Computed values

Compound, System, Method, Remark, Intrinsic coercive field from the path's steepest slope (forward) [MV/cm], Intrinsic coercive field from the path's steepest slope (backward) [MV/cm]
ZrO2 in the polar orthorhombic Pca2_1 structure with N substituted on 3.12% and H on 3.12% of the anion sites, "Zr32O60N2H2 cell at zero stress, coherent polarization reversal along the Pbcm pathway, O ions moving across the cation planes", DFT-r2SCAN, the same calculation in r2SCAN+rVV10 missed its lab check; real films switch at far lower fields, 15.2, 14.8
"S-for-anion substituted Pca21 HfO2, 6.25% of the anion sites", "no applied stress, Hf32O60S4 supercell, polarization reversed uniformly by way of the tetragonal phase", DFT-r2SCAN, the same calculation in r2SCAN+rVV10 missed its lab check; the tetragonal structure is distorted; real films switch at far lower fields, 17.1, 17.2
polar o-HfO2 with 6.25% of the cations replaced by Sn, "(001) film, -2% biaxial strain, Hf30Sn2O64 SQS cell, homogeneous polarization switching via Pbcm with O crossing the cation planes", r2SCAN+rVV10, this method missed its lab check; real films switch at far lower fields, 21.2, 20.9
polar orthorhombic Hf0.75Zr0.25O2 (space group 29) with cation-site Gd at 6.25% and compensating O vacancies on 1.56% of the O sublattice, "fully relaxed, one Hf23Zr7Gd2O63 SQS, uniform switching through the tetragonal P4_2/nmc structure", DFT-r2SCAN, the same calculation in r2SCAN+rVV10 missed its lab check; the tetragonal structure is distorted; real films switch at far lower fields, 13.5, 9.7